* FeRh2Zn [P4/mmm]: r²SCAN net magnetization 1.01 T, spin polarisation at the Fermi level 12 %
* Hf4GaC2Sb [P-6m2]: r²SCAN 450 nm reflectance 46 %, 550 nm reflectance 53 %, 633 nm reflectance 56 %, 650 nm reflectance 57 %
* Cs2Co2Cl7 [C2/m]: r2SCAN+U+rVV10 heat of formation -1.34 eV atom⁻¹
* Ba2UF8 [I4/mmm]: r2SCAN+U density of states effective mass for electrons 29 m_0, Nc at 300 K 3.8e+21 cm⁻³, energy separation to the next conduction band of the same spin 0.00 eV, absolute energy difference between the majority- and minority-spin conduction band edges 1.09 eV, mh* (DOS) 28 m_0, effective density of states in the valence band at 300 K 3.8e+21 cm⁻³
* Ra3Al2Ge2 [Immm]: r²SCAN unscreened intraband plasma energy 2.06 eV, lowest unscreened intraband plasma energy over electric-field directions 0.58 eV, energy of the lowest plasmon mode 0.61 eV, above-plasmon transparency window width 0.00 eV, solar absorptance at zero transmittance 57 %, daylight transmittance of a 10 nm film 29 %
* Na2YScO4 [P2/m]: r²SCAN zz component of the Y electric-field-gradient tensor in its principal axis system 8.72 ×10²¹ V/m², EFG asymmetry parameter η at the Y site 0.44, zz component of the Sc electric-field-gradient tensor in its principal axis system 2.55 ×10²¹ V/m², EFG asymmetry parameter η at the Sc site 0.10, absolute value of the nuclear quadrupole coupling constant of scandium 13.6 MHz, highest ν_NQR(Sc) 2.91 MHz
* CoRh2 [Cm]: r²SCAN mean net atomic charge of Co from Bader analysis 0.37 e, mean net atomic charge of Rh from Bader analysis -0.19 e
* HgBeTe2 [Pmc21]: r2SCAN+rVV10 shifted to the HSE06 gap zero-frequency electronic refractive index 2.97, optical dielectric constant 8.84, RI at 589 nm 3.54, long-wavelength birefringence 0.129, birefringence value (Δn) at λ = 589 nm 0.070, lowest photon energy with direct absorption coefficient α_dir ≥ 1 μm⁻¹ 1.73 eV
* ScW4Mo5 [P4/mmm]: r²SCAN mean atomic volume 16.2 Å^3/atom
* La4IrZn [F-43m]: r²SCAN Re εr at 633 nm wavelength -13, dielectric loss factor ε″ at 633 nm wavelength 21
* La2Pt4Al3 [Cmce]: r²SCAN DOS at the Fermi level 0.47 per eV per atom
* Y6SiTe3S2 [C2/m]: r2SCAN+rVV10 plasma frequency ωp 3.45 eV, root mean square (RMS) electron velocity on the Fermi surface 5.58 ×10⁵ m/s, ρλ 23.9 ×10⁻¹⁶ Ω m², minimum plasma frequency 2.27 eV, Drude plasma energy (maximum over directions) 3.96 eV, product of bulk resistivity and mean free path (ρ0λ) along the optimal axis 18.2 ×10⁻¹⁶ Ω m²
* HfTa2Se4S2 [Pm]: r2SCAN+rVV10 DOS at the Fermi level 0.21 per eV per atom
* YAsSe4 [P-1]: r2SCAN+rVV10 ⟨V_Bader⟩(Y) 15.5 Å³, ⟨V_Bader⟩(As) 17.3 Å³, ⟨V_Bader⟩(Se) 33.1 Å³
* BaZrTeO6 [P-31c]: r²SCAN density of states effective mass for electrons 0.97 m_0, Nc at 300 K 2.4e+19 cm⁻³, CB1–CB2 separation 0.00 eV, effective mass of holes 3.4 m_0, mh* (DOS) 4.5 m_0, effective density of states in the valence band at 300 K 2.4e+20 cm⁻³
* KH3P2O6 [P21/c]: r²SCAN ∂Eg/∂p 122 meV/GPa, calculated band-gap deformation potential dE_g/d ln V -3.10 eV, calculated hydrostatic deformation potential of the lowest direct gap (dE/d ln V) -3.39 eV, incompressibility K 25.4 GPa
* BaCu2Ge2O7 [Pnma]: r²SCAN K/μ 2.17, P-wave velocity VP 5.07 km/s, transverse elastic wave velocity vt 2.71 km/s, mean sound velocity vm 3.03 km/s, Debye temperature θD 375 K, κ_min 1.0 W/m·K
* ordered Sn0.8Ge0.2S [I4]: r²SCAN E(VB) − E(VB−1) 0.47 eV
* ordered Ta0.5Nb2.5Mo2 [P4/mmm]: r²SCAN heat of formation -0.11 eV atom⁻¹
* Nb5In [Cmmm]: r²SCAN mean net atomic charge of Nb from Bader analysis 0.14 e, mean net atomic charge of In from Bader analysis -0.71 e
* RhAuZn2 [P4/mmm]: r²SCAN maximum ρλ over the transport axes 23.4 ×10⁻¹⁶ Ω m²
* Ti6Al2N [I4/mmm]: r²SCAN spectral position of the reflectivity minimum 620 nm, dip reflectance 46 %
* NaPaBr6 [C2/m]: r2SCAN+rVV10 density of states effective mass for electrons 35 m_0, Nc at 300 K 5.3e+21 cm⁻³, CB1–CB2 separation 0.16 eV, effective mass of holes 4.5 m_0, mh* (∥ layers) 4.1 m_0, mh* (DOS) 7.1 m_0
* Y2AgTe [Cmcm]: r2SCAN+rVV10 bandwidth of hyperbolic dispersion 0.00 eV, avg. Im ε_inter for λ from 800 to 2500 nm 27
* Sc4PdInAl2 [R-3m]: r²SCAN volume-normalized absorption cross section of a small nanosphere in water (400–700 nm) 17 μm²/μm³, volume-normalized absorption cross section of a small nanosphere in water (700–1350 nm) 6.1 μm²/μm³
* C12H12AlCl2N [P21]: r2SCAN+rVV10 C 2p PDOS per atom integrated over occupied states 2.9, occupied C 2p band centre relative to the VBM -4.58 eV, Cl 3p PDOS per atom integrated over occupied states 5.5, occupied Cl 3p band centre relative to the VBM -2.51 eV
* Ba8Ca [I4/mmm]: r²SCAN maximum ρλ over the transport axes 60.2 ×10⁻¹⁶ Ω m², spin polarization of the current 42 %
* Rb2HI [R-3m]: r2SCAN+rVV10 electron mass m* in the basal (ab) plane 0.61 m_0, electron mass parallel to the c-axis 0.36 m_0
* Pb(SH)Br [C2/m]: r2SCAN+rVV10 H–S nearest-neighbor distance 1.35 Å, Pb–S nearest-neighbor distance 2.81 Å, H–Br nearest-neighbor distance 2.94 Å
* Ca3Rh2Ge2 [Pbcm]: r²SCAN maximum ρλ over the transport axes 104 ×10⁻¹⁶ Ω m²
* LaFeSi2 [Cmcm]: r²SCAN mean atomic volume 18.6 Å^3/atom
* TaCoAu2 [P4mm]: r²SCAN plasma frequency ωp 3.94 eV, root mean square (RMS) electron velocity on the Fermi surface 4.07 ×10⁵ m/s, ρλ 14.1 ×10⁻¹⁶ Ω m², minimum plasma frequency 3.05 eV, Drude plasma energy (maximum over directions) 4.31 eV, product of bulk resistivity and mean free path (ρ0λ) along the optimal axis 11.8 ×10⁻¹⁶ Ω m²